- PtSSe (Se-Pt-S from the bottom) on ZrS<sub>2</sub> bilayer with the top layer displaced halfway from the AbC AbC toward the AbC BcA stacking, stacking order: bottom → top, anions: uppercase, in-plane lattices: strained to match: DFT (LDA) (remark: not checked against measurements) stacking energy relative to AbC AbC 39.31 meV per unit cell, interlayer gap Δz between the interfacial atomic planes 2.947 Å, electrostatic potential step Δφ across the slab (vacuum above minus below) -520.4 mV
- a bilayer of HfSSe (S-Hf-Se from the bottom) on HfS2 midway between AbC AbC and AbC BcA stacking, sites lettered from the bottom, anions in capitals, strained to a common lattice: DFT (LDA) (remark: not checked against measurements) stacking energy relative to AbC AbC 30.43 meV per unit cell, interlayer gap Δz between the interfacial atomic planes 2.979 Å, electrostatic potential step Δφ across the slab (vacuum above minus below) -28.5 mV
- a bilayer of SnSSe (Se-Sn-S from the bottom) on SnSSe (S-Sn-Se from the bottom) in AbC BcA stacking, sites lettered from the bottom, anions in capitals: HSE06-D3(BJ) on r²SCAN+rVV10 geometries (remark: not checked against measurements; sensitive to the layer spacing, which this method didn't relax) stacking energy relative to AbC AbC 18.07 meV per unit cell
- bilayer of HfSSe (Se-Hf-S from the bottom) on HfSSe (S-Hf-Se from the bottom) midway between AbC AbC and AbC BcA stacking, site letters run upward through the stack, cations lowercase and anions uppercase: DFT (LDA) (remark: not checked against measurements) stacking energy relative to AbC AbC 38.15 meV per unit cell, interlayer gap Δz between the interfacial atomic planes 3.069 Å
- bilayer of ZrSSe (S-Zr-Se from the bottom) with its upper layer shifted 5/6 of the cell's long diagonal from AbC CaB stacking, site labels read bottom to top with capitals for anions, AbC AbC stacking at 1/3: r²SCAN+rVV10 (remark: not checked against measurements) stacking energy relative to AbC AbC 54.24 meV per unit cell, interlayer gap Δz between the interfacial atomic planes 3.423 Å, electrostatic potential step Δφ across the slab (vacuum above minus below) -149.2 mV
- HfSSe (Se-Hf-S from the bottom) on ZrS<sub>2</sub> bilayer with the ZrS<sub>2</sub> layer on AbC and the HfSSe layer on BcA sites, stacking order: bottom → top, anions: uppercase, in-plane lattices: strained to match: HSE06-D3(BJ) on r²SCAN+rVV10 geometries (remark: not checked against measurements; sensitive to the layer spacing, which this method didn't relax) stacking energy relative to AbC AbC 35.70 meV per unit cell
- AbC CaB-derived ZrSSe/PtSe<sub>2</sub> bilayer with the upper ZrSSe layer translated by 1/6 of the long diagonal, Se-Zr-S from the bottom, sites lettered from the bottom, anions upper-case, strained to a shared lattice, AbC AbC at 1/3: r²SCAN+rVV10 (remark: not checked against measurements) stacking energy relative to AbC AbC 61.98 meV per unit cell, interlayer gap Δz between the interfacial atomic planes 3.464 Å, electrostatic potential step Δφ across the slab (vacuum above minus below) -35.2 mV
- SnSSe (S-Sn-Se from the bottom) on ZrS<sub>2</sub> bilayer with the ZrS<sub>2</sub> layer on AbC and the SnSSe layer on BcA sites, stacking order: bottom → top, anions: uppercase, in-plane lattices: strained to match: r²SCAN+rVV10 (remark: not checked against measurements) stacking energy relative to AbC AbC 14.11 meV per unit cell, interlayer gap Δz between the interfacial atomic planes 3.103 Å, electrostatic potential step Δφ across the slab (vacuum above minus below) 257.2 mV, interlayer shear mode of rigid layers 14.5 cm-1, layer-breathing phonon frequency with the layers treated as rigid 33.2 cm-1, net number of electrons transferred per unit area from the lower layer to the upper layer 1.27 ×10¹² cm⁻²